Simulation summary

When Zn2Sn2SiO8 in C2/m, monoclinic is calculated with r²SCAN, the Zn-site bond length averaged over the 6 nearest neighbours is 2.285 angstrom. When ZnV2S6 in C2/m is calculated with rev-vdW-DF2, the Zn-site bond length averaged over the 6 nearest neighbours is 2.488 angstrom. We ran r²SCAN on Sn2Zn3Se2Te3 in C2/m, monoclinic and found that its Zn-site bond length averaged over the 6 nearest neighbours is 2.855 angstrom. When ZnSnS in P21/m, monoclinic is calculated with GGA-PBEsol, the Zn-site bond length averaged over the 6 nearest neighbours is 2.773 angstrom.